Computed values

Calculations on K2CoSi4O10 in P-1 with r2SCAN+U yield a formation energy of -2.8 eV atom⁻¹.

With r2SCAN+rVV10, we obtain for Ca3P in Pnma a formation energy of -0.8 eV atom⁻¹.

With r2SCAN meta-GGA, we obtain for YZn2Ga in Amm2 an average Bader volume of Y of 16.1 Å^3, an average Bader volume of Zn of 18.0 Å^3 and an average Bader volume of Ga of 20.7 Å^3.

Calculations on GdAgW2O8 in C2/m with r2SCAN meta-GGA yield a magnetic polarization J of 0.52 T.

With r2SCAN meta-GGA, we obtain for CsSb(PO4)2 in P-3 a bulk modulus B0 of 33 GPa.

With r2SCAN meta-GGA, we obtain for La2Ag3InAl4 in P-4m2 a wavelength of the reflectance dip of 720 nm and a dip reflectivity R_dip of 50 %.

With r2SCAN+rVV10 shifted to the HSE06 gap, we obtain for HfP2O6F2 in P-3m1 a refractive index for 589 nm light polarised normal to the c axis of 1.64 and a RI at 589 nm (along c) of 1.58.

With r2SCAN meta-GGA, we obtain for ordered Cs0.5K0.5Fe2S3 in Amm2 an electron mass parallel to the a-axis of 14 mₑ, an electron effective mass along [010] of 20 mₑ and an electron m* (∥ c) of 28 mₑ.

Calculations on YScMg6 in P4/mmm with r2SCAN meta-GGA yield a net spin moment of 0.0 Bohr magnetons per atom.

With r2SCAN meta-GGA, we obtain for Ta3Mo13 in Amm2 a bulk modulus B0 of 261 GPa.

With r2SCAN meta-GGA, we obtain for CaHf(BO3)2 in R-3 an electron occupation of the 5d subshell per hafnium atom of 1.6, a VBM-referenced center of mass of the occupied Hf 5d partial DOS of -3.53 eV, an electron occupation of the 2p subshell per boron atom of 1.0, a VBM-referenced center of mass of the occupied B 2p partial DOS of -4.28 eV, an electron occupation of the 2p subshell per oxygen atom of 5.0 and a VBM-referenced center of mass of the occupied O 2p partial DOS of -2.54 eV.

With r2SCAN meta-GGA, we obtain for ScNiAl in Pnma an atomic volume of 16 A^3/atom.

With r2SCAN meta-GGA, we obtain for Ni20Zn3B6 in Fm-3m (remark: metallic, and in good metals electrons carry most of the heat) a ratio of bulk to shear moduli (K/G) of 2.57, a longitudinal sound velocity vL of 6.45 km/s, a shear wave velocity of 3.26 km/s, an average speed of sound of 3.66 km/s, a TD of 511 K and a minimum lattice contribution to the thermal conductivity of 1.6 W/(m K).

Calculations on plutonium oxychloride (PuOCl) in R-3m with r2SCAN+rVV10 yield a conduction-band density-of-states effective mass of 13 mₑ, an effective conduction band density of states (300 K) of 1.2e+21 per cm³, a gap to the next-higher conduction band in the same spin channel of 0.20 eV, a hole effective mass mp* of 21 mₑ, an effective hole mass for density of states calculations of 28 mₑ and an effective DOS Nv (T = 300 K) of 3.7e+21 per cm³.

Calculations on K2WO3S in C2/m with r2SCAN meta-GGA (remark: elastically unstable) yield a C11 of 48.6 GPa, a C12 of 16.6 GPa, a C13 of 19.0 GPa, a C22 of 51.3 GPa, a C23 of 11.9 GPa and a C33 of 47.9 GPa.

With r2SCAN meta-GGA, we obtain for CaCdPb in P-62m a resistivity–mean free path product along the worst axis of 68.4 ×10⁻¹⁶ Ω m².